DFT results

Ba2InSbTe5 [Pnma] (elements: metals) was studied in r²SCAN, where its lowest formation energy of an AB + BA antisite defect pair equals 1.26 eV. orthorhombic Sr2GeSe4 [Ama2, no. 40] was studied in r²SCAN, where its lowest formation energy of an AB + BA antisite defect pair equals 2.57 eV. monoclinic HfMoSb4 [Cm, no. 8] was studied in r²SCAN, where its lowest formation energy of an AB + BA antisite defect pair equals 0.21 eV. Within r2SCAN+rVV10, tetragonal Ac2SnTe [I4_1/amd, no. 141] is found to have a lowest formation energy of an AB + BA antisite defect pair of 0.32 eV. Within r2SCAN+rVV10, monoclinic CuMnTe4 [P2_1/c, no. 14] is found to have a lowest formation energy of an AB + BA antisite defect pair of 0.11 eV. tetragonal AgInSnSe4 [I-4, no. 82] (elements: metals) was studied in r2SCAN+rVV10, where its lowest formation energy of an AB + BA antisite defect pair equals 0.36 eV. Within r²SCAN, Y2CuAl8 [P4/mmm] is found to have a lowest formation energy of an AB + BA antisite defect pair of 1.09 eV. cubic Mn3Co4Al [Im-3m, no. 229] (elements: metals) was studied in r²SCAN, where its lowest formation energy of an AB + BA antisite defect pair equals 0.00 eV. orthorhombic BaCaZn [Cmcm, no. 63] was studied in r2SCAN+rVV10, where its lowest formation energy of an AB + BA antisite defect pair equals 0.33 eV. ZnGa2GeN4 [I-42m] was studied in r²SCAN, where its lowest formation energy of an AB + BA antisite defect pair equals 0.42 eV. Within r²SCAN, monoclinic MnFeSi2 [P2_1, no. 4] is found to have a lowest formation energy of an AB + BA antisite defect pair of -0.20 eV. Sm2RhGe3 [P6/mmm] (elements: metals) was studied in r²SCAN, where its lowest formation energy of an AB + BA antisite defect pair equals 0.95 eV. AuTa3O8 [P21/c] was studied in r²SCAN, where its lowest formation energy of an AB + BA antisite defect pair equals 1.58 eV. orthorhombic LaMnSi2 [Cmcm, no. 63] was studied in r²SCAN, where its lowest formation energy of an AB + BA antisite defect pair equals 1.47 eV. Within r²SCAN, orthorhombic YCu4Si2 [Cmmm, no. 65] (elements: metals) is found to have a lowest formation energy of an AB + BA antisite defect pair of 0.67 eV. Within r2SCAN+rVV10, Bi4Te5Se [Cm] is found to have a lowest formation energy of an AB + BA antisite defect pair of 1.23 eV. In2SbSe [P4/mmm] was studied in r2SCAN+rVV10, where its lowest formation energy of an AB + BA antisite defect pair equals 1.02 eV. ZrNi2Si2 [I4/mmm] was studied in r²SCAN, where its lowest formation energy of an AB + BA antisite defect pair equals 2.13 eV. Within r²SCAN, tetragonal Fe3Pt4Cu [P4/mmm, no. 123] is found to have a lowest formation energy of an AB + BA antisite defect pair of -0.06 eV. Within r²SCAN, half-Heusler ZrCoSb [F-43m] (elements: metals) (remark: another defect is cheaper) is found to have a lowest formation energy of an AB + BA antisite defect pair of 5.72 eV. orthorhombic CrRh6Ga5 [Cmmm, no. 65] was studied in r²SCAN, where its lowest formation energy of an AB + BA antisite defect pair equals -0.06 eV. Within r2SCAN+rVV10, hexagonal BaAg [P6_3/mmc, no. 194] (remark: another defect is cheaper) is found to have a lowest formation energy of an AB + BA antisite defect pair of 2.39 eV. monoclinic KNaMg3O4 [Cm, no. 8] was studied in r²SCAN, where its lowest formation energy of an AB + BA antisite defect pair equals -0.11 eV. monoclinic Cu2AlSe3 [Cc, no. 9] was studied in r²SCAN, where its lowest formation energy of an AB + BA antisite defect pair equals 0.11 eV. tetragonal Ag2BeSnS4 [I-4, no. 82] (elements: metals) was studied in r2SCAN+rVV10, where its lowest formation energy of an AB + BA antisite defect pair equals 1.08 eV. trigonal RbAg2SbS4 [P3_221, no. 154] was studied in r2SCAN+rVV10, where its lowest formation energy of an AB + BA antisite defect pair equals 1.37 eV. tetragonal ordered CdTe0.25Se0.75 [I-42m, no. 121] (elements: metals) was studied in r2SCAN+rVV10, where its lowest formation energy of an AB + BA antisite defect pair equals 3.82 eV. hexagonal LaMnNi4 [P-6m2, no. 187] was studied in r²SCAN, where its lowest formation energy of an AB + BA antisite defect pair equals -0.19 eV. Within r²SCAN, cubic NbOsGe [F-43m, no. 216] is found to have a lowest formation energy of an AB + BA antisite defect pair of 0.00 eV. Within r²SCAN, KCaSb [P4/nmm] (elements: metals) is found to have a lowest formation energy of an AB + BA antisite defect pair of 1.60 eV. tetragonal Zr2Co [I4/mcm, no. 140] was studied in r²SCAN, where its lowest formation energy of an AB + BA antisite defect pair equals 2.21 eV. cubic Dy3Rh8Sb4 [Fm-3m, no. 225] was studied in r²SCAN, where its lowest formation energy of an AB + BA antisite defect pair equals 0.99 eV.